[r2SCAN+rVV10//rev-vdW-DF2] CH₂NH₂* dissociation into CH₂* and NH₂* on Ru(101̄1) (remark: not checked against measurements): reaction energy relative to isolated adsorbed species, without coadsorbate interactions = -0.78 eV
[RPBE//rev-vdW-DF2] the reaction BH* → B* + H* on Mo(110) precovered with 23.2 B per nm², 1.12 nm² cell (remark: not checked against measurements): reaction energy relative to isolated adsorbed species, without coadsorbate interactions = -0.41 eV